DFT results

| formula | symmetry | theory | E_hull [meV/atom] | energy of cohesion [eV/atom] | crystal density [g/cc] | formation enthalpy with spin-orbit coupling [eV/atom] |
|---|---|---|---|---|---|---|
| tetragonal Na2TlSbS4 | P-421c, no. 114 | r2SCAN+rVV10 | 0.0 | 3.24 | 4.25 | -0.751 |